Calculations on an O atom (bonded to 4 Hf at 2.09 to 2.50 Å; 4.6 Å into the monoclinic HfO2(010) from the electrode's outer plane) in a stack of monoclinic HfO2(010) between TiN(001) electrodes with 3.7 more O per nm² with r2SCAN ΔSCF (remark: atoms' shifts narrowly missed their lab check; one small model of the interface; the shift's zero is unsure by a few tenths of an eV) yield an O 1s CLS vs. mean BE in m-HfO₂(010) at 3–5.5 Å from the metal of 0.06 eV.